Q: What does PET-OMat-S (machine-learned potential) give for ordered ZrCo2Mg0.5Zn0.5 (space group Amm2, orthorhombic)?
A: The E_form is -0.21 eV atom⁻¹.

Q: What does MACE-MPA-0 (machine-learned potential) give for Re3SnS4Te4 (space group R3m, rhombohedral)?
A: The E_form is -0.30 eV atom⁻¹.

Q: What does GGA-PBEsol give for Cs2CdGeO4 (space group I-4)?
A: The E_form is -1.63 eV atom⁻¹.

Q: What does mBEEF give for CuZnHgBSe4 (space group I-4) (remark: doubtful: it includes the strain energy of another functional's geometry)?
A: The E_form is -0.29 eV atom⁻¹.

Task: estimate the DFT-LDA result for ZrSn2S6 (space group P-3m1, trigonal) (remark: doubtful: it includes the strain energy of another functional's geometry).
Answer: E_form -0.90 eV atom⁻¹

Q: What does GGA-PBEsol give for Hf5TaSiC3 (space group P3m1)?
A: The E_form is -0.57 eV atom⁻¹.

Q: What does PET-MAD-S 1.6 (machine-learned potential) give for B6NP5 (space group Pmm2)?
A: The E_form is -0.42 eV atom⁻¹.

Q: What does RPA@r²SCAN give for Sc2RuCu (space group Fm-3m, cubic)?
A: The E_form is -0.45 eV atom⁻¹.